Calculated properties

compound; space group; case; functional; remark; highest power factor over relaxation time (300 K) [×10¹⁰ W/(m K² s)]; highest power factor over relaxation time (600 K) [×10¹⁰ W/(m K² s)]; highest power factor over relaxation time (900 K) [×10¹⁰ W/(m K² s)]
SrSn3Se4; Pm; holes; HSE06 with spin–orbit coupling; -; 4.2; 14; 27
RuSbP; Pmn2_1; holes in the valence band; HSE06 with spin–orbit coupling; -; 13; 47; 85
Ba3MoO6; C2/m; holes in the valence band; HSE06 with spin–orbit coupling; -; 5.8; 18; 26
YbCdGe; P-62m; n-type conduction; r²SCAN with spin–orbit coupling; The undoped crystal's own electrons and holes change the coefficient by 10 μV/K or more up to 10²⁰ per cm³ at 300 K, up to 10²¹ at 600 K and up to 10²¹ at 900 K, and the second set's often at heavier doping and lower temperature too. Those values hang on the overlap, and on giving electrons and holes the same relaxation time. r2SCAN can close a real gap; 51; 88; 88